First-principles data

gas-phase reaction Hf(iBu)(OMe)3 → Hf(OMe)3 + iBu by CCSD(T)//PBE0-D3(BJ) (remark: not checked against measurements) → bond-breaking enthalpy at 298 K 305.7 kJ/mol
aqueous conversion of [Co(OH)(H2O)5]⁺ (octahedral, quartet) to [Co(OH)(H2O)3]⁺ (tetrahedral, quartet), liquid water as the balancing species by r2SCAN-D4/SMD//B3LYP-D4 with no outer waters (remark: not checked against measurements) → standard-state Gibbs free energy change (25 °C) 18.8 kJ/mol
3 ML film of WS$_{2}$ with layer sequence (AbA)(BcB)(CaC), planes listed from the bottom, A/B/C for anions, doped via symmetric top and back gates, Fermi-Dirac smearing of 300 K, atomic coordinates frozen by rev-vdW-DF2 with spin-orbit coupling (remark: not checked against measurements) → fraction of carriers in layer 1 from the bottom at an electron density of 1×10¹³ cm⁻² 0.42, fraction of carriers in layer 2 from the bottom at an electron density of 1×10¹³ cm⁻² 0.41, fraction of carriers in layer 3 from the bottom at an electron density of 1×10¹³ cm⁻² 0.17, fraction of carriers in layer 1 from the bottom at an electron density of 3×10¹³ cm⁻² 0.40, fraction of carriers in layer 2 from the bottom at an electron density of 3×10¹³ cm⁻² 0.37, fraction of carriers in layer 3 from the bottom at an electron density of 3×10¹³ cm⁻² 0.23
gaseous SeH(OMe), name: hydrido(methoxo)selenium by B2GP-PLYP-D3(BJ)//ωB97X-D3(BJ) (remark: not checked against measurements) → vertical ionisation energy (VIE) 9.18 eV, IE_ad 8.61 eV, adiabatic EA 0.53 eV, anion vertical detachment energy 2.32 eV